Simulation summary

compound & case & theory & remark & total energy difference with respect to the Pca2_1 ferroelectric film [meV per formula unit] \\
\hline
HfO$_{2}$ in the orthorhombic Pbcn structure with 6.25% Gd on the cation sublattice and 1.56% charge-compensating vacancies on the O sublattice & on a (001) polar-phase template at -3% epitaxial strain, in its own energetically favored orientation, one Hf$_{30}$Gd$_{2}$O$_{63}$ quasirandom configuration & r2SCAN+rVV10 & not checked against measurements & 23.7 \\
orthorhombic (oIII, Pca2_1) ZrO$_{2}$ with 3.12% of its oxygen sites left vacant without charge compensation & constrained to polar-phase (001) (ε$_{biaxial}$ = +2%), own most stable orientation, Zr$_{32}$O$_{62}$ per cell & GGA-PBEsol & not checked against measurements & -4.8 \\
polar orthorhombic Hf$_{0.5}$Zr$_{0.5}$O$_{2}$ (space group 29) with a cation-site Sn fraction of 6.25% & on a (111) polar-phase template at +2% epitaxial strain, in its own energetically favored orientation, one Hf$_{15}$Zr$_{15}$Sn$_{2}$O$_{64}$ quasirandom configuration & HSE06 on r2SCAN+rVV10 geometries & not checked against measurements & 0.0 \\
monoclinic (P21/c) ZrO2 with Al on 12.5% of the cation sites and compensating vacancies on 3.12% of the O sites & clamped to the polar phase's (001) plane at -2% biaxial strain, in its own lowest orientation, one quasi-random Zr28Al4O62 cell & r²SCAN & not checked against measurements; the polar phase is strongly distorted & -34.8 \\
La-substituted polar orthorhombic Hf$_{0.5}$Zr$_{0.5}$O$_{2}$ with La on 12.5% of cation sites and 3.12% of the O sites vacant to compensate it & on a (111) polar-phase template at 0% epitaxial strain, in its own energetically favored orientation, one Hf$_{14}$Zr$_{14}$La$_{4}$O$_{62}$ quasirandom configuration & r2SCAN+rVV10 & not checked against measurements & 0.0 \\
Ga-substituted polar orthorhombic ZrO$_{2}$ with Ga on 6.25% of cation sites and 1.56% of the O sites vacant to compensate it & on a (111) polar-phase template at +1% epitaxial strain, in its own energetically favored orientation, one Zr$_{30}$Ga$_{2}$O$_{63}$ quasirandom configuration & GGA-PBEsol & not checked against measurements & 0.0 \\
O-deficient, In-doped monoclinic HfO$_{2}$ (P21/c), 6.25% of cation sites holding In and 1.56% of O sites empty for charge neutrality & on a (001) polar-phase template at -2% epitaxial strain, in its own energetically favored orientation, one Hf$_{30}$In$_{2}$O$_{63}$ quasirandom configuration & LDA & not checked against measurements & -37.7 \\
Mg-doped antipolar orthorhombic Pbca Hf$_{0.5}$Zr$_{0.5}$O$_{2}$ with 6.25% Mg on the cation sites and 3.12% charge-compensating O vacancies on the O sites & on a (001) polar-phase template at 0% epitaxial strain, in its own energetically favored orientation, one Hf$_{15}$Zr$_{15}$Mg$_{2}$O$_{62}$ quasirandom configuration & LDA & not checked against measurements & -12.5 \\
Sr-doped antipolar orthorhombic Pbca Hf$_{0.5}$Zr$_{0.5}$O$_{2}$ with 3.12% Sr on the cation sites and 1.56% charge-compensating O vacancies on the O sites & on a (111) polar-phase template at -1% epitaxial strain, in its own energetically favored orientation, one Zr$_{16}$Hf$_{15}$SrO$_{63}$ quasirandom configuration & LDA & not checked against measurements & -18.2 \\
O-deficient, Zn-doped monoclinic Hf$_{0.5}$Zr$_{0.5}$O$_{2}$ (P21/c), 3.12% of cation sites holding Zn and 1.56% of O sites empty for charge neutrality & on a (111) polar-phase template at -2% epitaxial strain, in its own energetically favored orientation, one Zr$_{16}$Hf$_{15}$ZnO$_{63}$ quasirandom configuration & GGA-PBEsol & not checked against measurements; the monoclinic phase is strongly distorted & 1.5 \\
tetragonal-phase ZrO$_{2}$ with space group P42/nmc & epitaxial constraint: polar phase (101), biaxial strain +2%, orientation chosen by lowest energy for this phase & GGA-PBEsol & the same calculation in r2SCAN+rVV10 missed its lab check & 16.6 \\
P42/nmc-phase HfO$_{2}$ whose cation sites are 6.25% Nd and whose O sites are 1.56% vacant, the vacancies compensating the dopant & on a (001) polar-phase template at 0% epitaxial strain, in its own energetically favored orientation, one Hf$_{30}$Nd$_{2}$O$_{63}$ quasirandom configuration & r2SCAN+rVV10 & this method missed its lab check; the tetragonal cell is distorted, and is tetragonal only on average & 66.0 \\
P21/c ZrO$_{2}$ with N substituting on 3.12% of anion sites, charge-balanced by O vacancies at 1.56% site concentration & constrained to polar-phase (111) (ε$_{biaxial}$ = +2%), own most stable orientation, Zr$_{32}$O$_{61}$N$_{2}$ per cell & HSE06 on r2SCAN+rVV10 geometries & not checked against measurements & -19.0 \\
O-deficient, Sc-doped monoclinic Hf$_{0.5}$Zr$_{0.5}$O$_{2}$ (P21/c), 12.5% of cation sites holding Sc and 3.12% of O sites empty for charge neutrality & on a (001) polar-phase template at +2% epitaxial strain, in its own energetically favored orientation, one Hf$_{14}$Zr$_{14}$Sc$_{4}$O$_{62}$ quasirandom configuration & r²SCAN & not checked against measurements & -81.1 \\
polar orthorhombic (Pca21) HfO2 with Y on 6.25% of the cation sites and Ta on 6.25% of the cation sites & clamped to the polar phase's (001) plane at +2% biaxial strain, in its own lowest orientation, one quasi-random Hf28Y2Ta2O64 cell & r²SCAN & not checked against measurements & -12.6 \\
O-deficient, Ga-doped monoclinic Hf$_{0.5}$Zr$_{0.5}$O$_{2}$ (P21/c), 12.5% of cation sites holding Ga and 3.12% of O sites empty for charge neutrality & on a (001) polar-phase template at -2% epitaxial strain, in its own energetically favored orientation, one Hf$_{14}$Zr$_{14}$Ga$_{4}$O$_{62}$ quasirandom configuration & r2SCAN+rVV10 & not checked against measurements & -37.1 \\